Computed values

α-quartz silica, C–Ge complex (C_O–Ge_Si), charge -1, spin 1/2, about C1 symmetry, nucleus: O with 1 Si at 1.59 Å and 1 Ge at 1.78 Å, 3.01 Å from the atom with the most spin by r2SCAN on HSE06 geometries (remark: in a test radical the isotropic part was over 25% off the all-electron value) → isotropic hyperfine interaction with the oxygen-17 nucleus -16.7 MHz, oxygen-17 anisotropic hyperfine constant b, defined by A∥ = a + 2b -3.52 MHz
thermal ALD of Mo on Mo(110) from MoOCl3, then (CH3)3CNH2, doses: 10 Pa for 2 s then 100 Pa for 10 s, with 5 s purges by a mean-field microkinetic model on optB88-vdW//rev-vdW-DF2 (worse than guessing on published processes) (remark: this model missed its lab check; saturation is unsure, as dense layers rebuild the surface; no growth of Mo; that may be false, as this functional puts deposition too far uphill; the outcome rests on a by-product's vapour pressure, which is very unsure) → net Mo deposition per ALD cycle at 100 °C 0.00 atoms/nm²
TiCl4 adsorbed on bare θ-TaN(0001), ending in Ta, associative (non-dissociative) adsorption at 1.12 nm⁻² by r2SCAN+rVV10 (remark: partly dissociated, with a bond stretched by over 18%; the surface is metastable, as it has a lower form; at best metastable, as a reacted form is lower in r2SCAN+rVV10) → shortest bond from adsorbate Ti to surface Ta 2.65 Å, shortest bond from adsorbate Cl to surface Ta 2.53 Å, largest change in Ti-Cl bond length on adsorption 0.402 Å
clean Si(001)-2×1, with one Sb atom just under the site, reaction AsH3(g) → AsH2* + H* (dissociative adsorption) at the two atoms of one dimer (bare Si and bare Si), 2.36 nm² cell by r2SCAN+rVV10 (remark: this method missed its lab check on barriers; its electronic state is in doubt) → transition-state energy relative to the adsorbed state 0.69 eV
reaction 3 Al(CH3CH(CH2)CH3)3(g) + 1/2 [Cu(iPr-amd)]2(g) → CuAl2(s) + Al(CH3CH(CH2)CH3)2(iPr-amd)(g) + 7 CH3C(CH2)CH3(g) + 7/2 H2(g), iPr-amd: N,N'-diisopropylacetamidinate by ωB97M(2) with measured sublimation enthalpies and rev-vdW-DF2's formation energy of the solid (remark: the same calculation in ωB97M-V missed its lab check) → change in enthalpy on reaction, ΔH, at 298 K 2.55 eV
amorphous mixed oxide of indium, gallium and zinc in the atomic proportions 2:1:1, O atom (bonded to 3 In; 3.48 Å from the defect) at interstitial H (charge -1; as a hydroxyl; nearest metals Zn at 2.5 Å, Zn at 2.6 Å, In at 2.6 Å, In at 2.8 Å and Ga at 2.8 Å) by r2SCAN (remark: not checked against measurements; a learned potential made the glass; metals trap two of the electrons, and in HSE06 such forms are almost never as stable as charge +1; includes a lasting rearrangement of the glass; without the cell's charged background, about 0.2 eV higher per unit of positive charge; with the core hole its sign may differ) → initial-state oxygen 1s core-electron binding energy minus its mean value in the film without defects 0.03 eV, change in the atom's initial-state O 1s binding energy on introducing the defect 0.18 eV
polar orthorhombic (Pca21) Hf0.5Zr0.5O2 with Sm on 6.25% of the cation sites and compensating vacancies on 1.56% of the O sites, σ = 0, single SQS configuration, Hf15Zr15Sm2O63 by r2SCAN (remark: not checked against measurements) → a lattice parameter 5.288 Å, b 5.073 Å, c 5.113 Å
gaseous Hf(OMe)3, name: trimethoxohafnium by ωB97M-V//ωB97X-D3(BJ) (remark: not checked against measurements) → ionisation energy (vertical) 6.22 eV, ionization energy (adiabatic) 5.93 eV, EA_vert 0.28 eV, AEA 0.34 eV, anion VDE 0.36 eV
gallium arsenide (GaAs), substitutional P impurity at the Ga site (P_Ga), charge state +1, total spin 1/2, approximate point group C3v by PBEsol on HSE06 geometries → N↑ − N↓ summed over all As atoms 0.67 electrons, N↑ − N↓ summed over all Ga atoms 0.22 electrons, N↑ − N↓ summed over all P atoms 0.11 electrons
H interstitial in an amorphous Ga-Zn mixed oxide (Ga:Zn = 1:1 by moles of metal), model 4 (162 atoms/cell) by HISS (remark: a learned potential made the glass; not checked against measurements) → position of the (+1/-1) defect level below the bottom of the conduction band (energetically most favourable site for each charge, hydride centres only at -1) 0.03 eV, EC − ε(+1/-1) with each charge state at its lowest-energy site 0.03 eV
gas-phase ion-pair formation e⁻ + TeMe(CF3) → TeMe⁺ + CF3⁻ + e⁻ by PBE0-D3(BJ)//ωB97X-D3(BJ) (remark: not checked against measurements) → thermodynamic threshold (T = 0 K) 8.98 eV
antipolar o-ZrO2 (Pbca) with 6.25% anion-site N doping compensated by V_O on 3.12% of O sites, fully relaxed Zr32O58N4 supercell by PBEsol (remark: not checked against measurements; the polar phase is strongly distorted; a more distorted form of the stress-free polar phase is lower) → relative energy (polar Pca2_1 phase = 0) -18.5 meV per formula unit
gaseous Mo(NH3)⁻, sextet, anion of: amminemolybdenum by ωB97M-V//ωB97X-D3(BJ) (remark: the quartet is spin-contaminated, so the true gap may differ much; the ion is at best metastable) → ΔE_elec (quartet − sextet) 0.50 eV
bare Cu(111), Hf atom (bonded to 4 Cl, and to 4 Cu of the surface) of intact adsorbed HfCl4, coverage 1.14 per nm² by r2SCAN+rVV10 → shortest Hf-Cl bond distance 2.33 Å, maximum bond distance r_max(Hf–Cl) 2.48 Å, length of the shortest bond from hafnium to surface copper 2.50 Å, longest Hf–Cu bond length to the surface 3.22 Å, vertical offset Δz from the highest non-H atom of the pre-adsorption surface 2.3 Å
the reaction Ir(CH2CHCH2)(CO)* → Ir(CO)* + CH2CHCH2* on Ir(211) by rev-vdW-DF2 (remark: this method missed its lab check) → activation energy from the adsorbed reactant 0.12 eV
a-In-Ga-O (cation ratio In:Ga = 1:5), O vacancy (charge +1; the missing O was bonded to 1 In and 2 Ga; nearest metals Ga at 1.8 Å, Ga at 2.0 Å, In at 2.1 Å, Ga at 3.6 Å and Ga at 3.6 Å) by r2SCAN (remark: not checked against measurements; a learned potential made the glass; this form is never the stable one in HSE06) → square root of the second central moment of the full EPR spectrum due to In, Ga and H hyperfine interactions 91.3 mT, standard deviation of the complete electron paramagnetic resonance line shape from hyperfine coupling to all indium, gallium and hydrogen nuclei but the single largest contributor 54.1 mT, spin participation ratio (as a fraction of a cell of about 180 atoms) 0.039
the gas-phase dissociation SbEtCl2⁺ → SbCl2⁺ + C2H5 by ωB97M-V//ωB97X-D3(BJ) (remark: not checked against measurements) → ΔE of dissociation at 0 K 1.67 eV
amorphous mixed oxide of indium, gallium and zinc in the atomic proportions 10:1:1, In atom (bonded to 4 O; 3.08 Å from the defect) at an O vacancy holding one H (charge +1; as H on metal; the missing O was bonded to 3 In; nearest metals In at 2.0 Å, In at 2.3 Å, In at 2.4 Å, In at 3.1 Å and In at 3.6 Å) by r2SCAN (remark: such values missed their lab check, which had only other elements; a learned potential made the glass) → ¹¹⁵In NMR quadrupolar coupling parameter C_Q 166 MHz, asymmetry parameter η of the electric field gradient tensor 0.53
the gas-phase ion-pair formation e⁻ + C2F5CN → C2F5⁺ + CN⁻ + e⁻, parent molecule: pentafluoropropionitrile by PBE0-D3(BJ)//ωB97X-D3(BJ) (remark: not checked against measurements) → thermodynamic threshold (T = 0 K) 10.15 eV
D022 niobium trialuminide, Al3Ti-type structure by HSE06 (remark: not checked against measurements) → ballistic-limit conductance per cross-sectional area, current crossing the (001) plane 0.0721 ×10¹⁵ S/m², ballistic-limit conductance per cross-sectional area, current crossing the (100) plane 0.0759 ×10¹⁵ S/m², ballistic-limit conductance per cross-sectional area, current crossing the (110) plane 0.0752 ×10¹⁵ S/m², ballistic-limit conductance per cross-sectional area, current crossing the (101) plane 0.0794 ×10¹⁵ S/m², ballistic-limit conductance per cross-sectional area, current crossing the (111) plane 0.0779 ×10¹⁵ S/m², orientation-averaged ballistic conductance per unit area 0.0789 ×10¹⁵ S/m²
electron-impact cracking of SiH3(NCO) gas to SiH2(NCO)⁺ + H + 2e⁻ by PBE0-D3(BJ)//ωB97X-D3(BJ) (remark: not checked against measurements) → thermodynamic threshold (T = 0 K) 11.38 eV
diamond (carbon), vacancy–H complex (V_C–H_i), charge 0, spin 3/2, about C3v symmetry, nucleus: C with 1 H at 1.12 Å and 3 C at 1.52 Å, 2.73 Å from the atom with the most spin by r2SCAN on HSE06 geometries (remark: a state with opposed spins is lower; not HSE06's ground state) → site spin magnetisation (Voronoi-cell integration) 0.115 electrons
perovskite CdTiO3, stress-free, space group Pna21, pseudocubic axes a ≤ b ≤ c by r2SCAN+rVV10 → unit cell parameter a 3.785 Å, lattice constant b 3.785 Å, lattice constant c 3.814 Å, V/Z 54.62 Å3
pre-reaction complex of the gas-phase protolysis GaF3 + HI → GaF2I + HF, total electron spin 0 by ωB97X-D3(BJ) → d(Ga–F) for the bond broken by the reaction 1.75 Å, Mayer bond order for the gallium–fluorine bond that undergoes cleavage in the reaction 0.98, d(H–I) for the bond broken by the reaction 1.61 Å, Mayer bond order for the hydrogen–iodine bond that undergoes cleavage in the reaction 0.96, Ga-I bond distance (bond that forms during the reaction) 2.76 Å, MBO of the Ga–I bond that forms in the reaction 0.38
YAG (YAG), substitutional Ti impurity at the Y site (Ti_Y) by DD-RSH-CAM (remark: this method missed its lab check) → most positive thermodynamically stable charge state 1 e, lowest charge state that is stable -1 e
ionizing electron–Ru(OH)4 collision in the gas phase that yields the Ru(OH)3 cation, a neutral OH fragment and 2 free electrons by PBE0-D3(BJ)//ωB97X-D3(BJ) (remark: not checked against measurements) → thermodynamic threshold (T = 0 K) 11.17 eV
Ruddlesden-Popper Sr2TiO4 with 1 K_Sr + 1 Ta_Ti in a supercell of 4 formula units, stress-free orthorhombic cell (Pmm2), most stable ordering examined by HSE06 on r2SCAN+rVV10 geometries (remark: not checked against measurements) → theoretical bandgap energy 3.42 eV
amorphous mixed oxide of indium, gallium and zinc in the atomic proportions 2:2:1, O atom (bonded to 4 In; 3.25 Å from the defect) at interstitial H (charge -1; as a hydroxyl; nearest metals Ga at 2.3 Å, In at 2.7 Å, Ga at 2.9 Å, In at 2.9 Å and Ga at 2.9 Å) by r2SCAN (remark: such values missed their lab check; a learned potential made the glass; metals trap two of the electrons, and in HSE06 such forms are almost never as stable as charge +1) → nuclear quadrupole coupling constant C_Q of ¹⁷O 3.44 MHz, asymmetry parameter η of the electric field gradient tensor 0.15
β-Si3N4(0001) with surface group densities of 6.0 nm⁻² (OH) and 6.0 nm⁻² (NH), H2O adsorbed on a full inhibitor layer of bis(dimethylamino)dimethylsilane (bound by SiMe2(NMe2)2 + H* → SiC4H12N* + C2H7N; 2.0 per nm²), 1.50 nm² periodic slab model by ωB97M-V//r2SCAN+rVV10 (remark: r2SCAN+rVV10 missed its lab check on layers' densities and losses; the slab has a lower form) → ΔE_ads for the molecularly adsorbed state (negative = stable) -0.31 eV
rutile tin dioxide (No. 136), Al–vacancy complex (Al_Sn–V_O), ground-state configuration in each charge state by DD-r2SCAN (remark: not checked against measurements) → P_min (q = +1, EF at VBM), lowest principal value of the elastic dipole tensor Pij (P > 0 for expansion) -21.2 eV, elastic dipole P_mid (intermediate eigenvalue, positive for outward expansion of the crystal), charge +1, EF = VBM -9.2 eV, highest elastic dipole principal value for the defect with charge +1, Fermi level at the top of the valence band (expansion positive) 3.6 eV
hexagonal boron nitride, P interstitial (P_i), μi = μi(pure element) for every species by HSE06 (remark: a lower state may be missing; not checked against measurements) → charge-state -1 formation energy (EF at the VB maximum) 8.65 eV, charge-state -2 formation energy (EF at the VB maximum) 13.57 eV
amorphous In-Ga-Zn oxide (In:Ga:Zn = 5:1:6), Zn atom (bonded to 4 O at 1.96 to 2.06 Å), defect-free, quenched sample 3 by HSE06 on r2SCAN geometries (remark: such values missed their lab check; a learned potential made the glass) → C_Q (e²qQ/h) of ⁶⁷Zn 14.1 MHz